{"formula": "In2PO5", "sg": "P-1", "xc": "DFT (PBE)", "mean electron mass [m_e]": 0.59}
{"formula": "zincblende BP", "sg": "F-43m", "xc": "PBE+SOC", "mean electron mass [m_e]": 0.31, "experiment": "electron mass 0.67 m_e (zincblende, 300 K)"}
{"formula": "ordered Ga0.6Al0.4As0.8Sb0.2", "sg": "R3m", "xc": "r²SCAN+D4", "mean electron mass [m_e]": 0.08}
{"formula": "Ga2AlN3", "sg": "R3", "xc": "DFT (PBEsol)", "mean electron mass [m_e]": 0.22}
{"formula": "tetragonal HfO2", "case": "-0.5% biaxial strain in the (001) plane", "xc": "SCAN", "mean electron mass [m_e]": 0.88}
{"formula": "LiInO2", "sg": "P6_3/mmc", "xc": "DFT (PBEsol)", "mean electron mass [m_e]": 0.32}
{"formula": "Ge2SSe3", "sg": "C2", "case": "+2.4% biaxial strain in the (001) plane", "xc": "DFT (PBEsol)", "mean electron mass [m_e]": 0.60}
{"formula": "Mg3Hf2O7", "sg": "Cmc21", "xc": "DFT (r2SCAN)", "mean electron mass [m_e]": 0.46}
{"formula": "HfSnSSe3", "sg": "P3m1", "xc": "DFT (PBE)", "mean electron mass [m_e]": 0.39}
{"formula": "Cs2Al2Br3Cl3", "sg": "Fmm2", "case": "on the lattice of Cs2Tl2Br3Cl3", "xc": "DFT (PBEsol)", "remark": "doubtful: a control may not isolate what it is meant to, or may not be quite as described", "mean electron mass [m_e]": 0.49}
{"formula": "HfSiC2", "sg": "P3m1", "xc": "optB88-vdW", "remark": "doubtful", "mean electron mass [m_e]": 0.64}
{"formula": "AlB3N3P", "sg": "Pmm2", "case": "at 4.5 GPa", "xc": "PBE+D3(BJ)", "mean electron mass [m_e]": 0.35}